monoclinic hafnium(IV) oxide (space group #14), complex formed by a C-for-O substitution and a Sn-for-Hf substitution, charge -1, spin 1/2, on the O site with 4 Hf at a mean 2.20 Å, about C1 symmetry, nucleus: O with 3 Hf at 2.08 to 2.26 Å and 1 Sn at 2.34 Å, 2.71 Å from the atom with the most spin by r²SCAN on HSE06 geometries (remark: this charge is never the stable one) => quadrupole coupling eQVzz/h of ¹⁷O -1.21 MHz, net spin on the atom (in its Voronoi cell) 0.027 electrons